Computed values

Compound	Case	Functional	Remark	Ga 1s binding energy shift without final-state effects, relative to the Ga average in the defect-free film [eV]	ΔE_B(Ga 1s, initial state) with respect to the same site in the defect-free cell [eV]
amorphous InGaZnO4 of low density (5.53 g/cm³)	Ga atom (bonded to 4 O; 3.15 Å from the defect) at an O vacancy holding two H (charge +2; as one H on metal and a hydroxyl; the missing O was bonded to 2 In, 1 Ga and 1 Zn; nearest metals Ga at 1.7 Å, Zn at 2.0 Å, In at 2.6 Å, In at 2.9 Å and Ga at 3.1 Å)	r2SCAN	not checked against measurements; a learned potential made the glass; without the cell's charged background, about 0.2 eV higher per unit of positive charge; with the core hole its sign may differ	0.52	0.19